(Ca, Ge)-codoped w-GaN with Ca on 12.5% and Ge on 12.5% of cation sites, zero stress, one Ga₃₆Ca₆Ge₆N₄₈ special quasirandom structure (SQS) by r2SCAN (remark: the same calculation in r2SCAN+rVV10 missed its lab check) → ε∞ (E ⊥ c) 5.58, extraordinary component of the high-frequency dielectric tensor, E ∥ c 5.68
wz-Zn₀.₆₇Mg₀.₃₃O with a cation-site Be concentration of 4.17%, zero stress, one Zn₃₀Mg₁₆Be₂O₄₈ special quasirandom structure (SQS) by r2SCAN+rVV10 (remark: this method missed its lab check) → ε∞ (E ⊥ c) 3.61, extraordinary component of the high-frequency dielectric tensor, E ∥ c 3.67
(Sr, Ti)-codoped w-GaN with Sr on 25% and Ti on 25% of cation sites, zero stress, one Ga₂₄Sr₁₂Ti₁₂N₄₈ special quasirandom structure (SQS) by r2SCAN (remark: the same calculation in r2SCAN+rVV10 missed its lab check) → ε∞ (E ⊥ c) 6.29, extraordinary component of the high-frequency dielectric tensor, E ∥ c 6.26